DFT results

Within LDA, TaSeS [P3m1] (remark: doubtful: it includes the strain energy of another functional's geometry) is found to have an E_mix (ref. TaSe2 and TaS2, both P-3m1) of 2.930 meV/atom.